Task: estimate the DFT (r2SCAN) result for Li at the Ag position in 3R-silver indium oxide (1 out of 7).
Answer: lattice constant a 3.288 Å, lattice constant c 18.72 Å, mean distance from the doped site to its 2 nearest neighbours 1.899 Å and change in volume per atom -0.976 %

Task: estimate the DFT (r2SCAN) result for Ni₄Au₃In₃ (space group P2/m).
Answer: lattice constant a 5.235 Å, lattice constant b 4.114 Å, lattice constant c 7.758 Å, density 11.68 g/cm³, mean distance to the nearest neighbour 2.592 Å and β of the conventional cell 95.25 °